{"compound": "tetragonal Rh4AgIn5", "space_group": "P4/mmm", "method": "r2SCAN meta-GGA", "avg. Bader vol. (Rh) [Å^3]": 18.1, "avg. Bader vol. (Ag) [Å^3]": 19.8, "avg. Bader vol. (In) [Å^3]": 15.8}
{"compound": "trigonal BaNbTeO6", "space_group": "P-31c", "method": "r2SCAN meta-GGA", "avg. Bader vol. (Ba) [Å^3]": 26.2, "avg. Bader vol. (Nb) [Å^3]": 9.5, "avg. Bader vol. (Te) [Å^3]": 10.7, "avg. Bader vol. (O) [Å^3]": 16.4}
{"compound": "rhombohedral Fr2NaAl3F12", "space_group": "R-3m", "method": "r2SCAN meta-GGA", "avg. Bader vol. (Fr) [Å^3]": 38.6, "avg. Bader vol. (Na) [Å^3]": 7.9, "avg. Bader vol. (Al) [Å^3]": 3.0, "avg. Bader vol. (F) [Å^3]": 14.2}
{"compound": "orthorhombic YFeCo", "space_group": "Imma", "method": "r2SCAN meta-GGA", "avg. Bader vol. (Y) [Å^3]": 14.9, "avg. Bader vol. (Fe) [Å^3]": 16.4, "avg. Bader vol. (Co) [Å^3]": 17.1}